* ordered Sn$_{0.5}$Si$_{0.5}$O$_{2}$ in C2: PBE+D3 theoretical lowest direct bandgap 2.958 eV
* AlAs$_{2}$Cl$_{2}$Nb in P2/m: LDA density of states within about 0.2 eV of the Fermi energy 0.483 states/eV per atom
* PdPtSi$_{2}$ in P2$_{1}$/m, -2% biaxial strain in the (010) plane: rev-vdW-DF2 density of states within about 0.2 eV of the Fermi energy 0.212 states/eV per atom
* ordered Hg$_{0.75}$Zn$_{0.25}$S$_{0.5}$Se$_{0.5}$ in Cm: r2SCAN ρ$_{calc}$ 7.078 g/cc, mean nearest-neighbour (NN) spacing 2.483 Å, cell parameter along the b axis 4.182 Å, cell length c 7.249 Å, lattice angle β of the conventional cell 117.4 °, ⟨d$_{NN}$⟩ (Hg site, 4-fold coordination) 2.610 Å
* GaIn$_{2}$N$_{3}$ in Imm2: LDA formation energy from the elements -0.37 eV per atom
* La$_{4}$LuO$_{12}$Sc$_{3}$ in P$\bar{1}$: vdW-DF2 theoretical band gap 3.85 eV
* Re2SSe3 in P-6m2: HSEsol theoretical band gap 0.00 eV
* ordered Sn$_{0.2}$Si$_{0.8}$C in P3m1: GFN1-xTB (tight binding) m$_{e}$* 0.59 m_0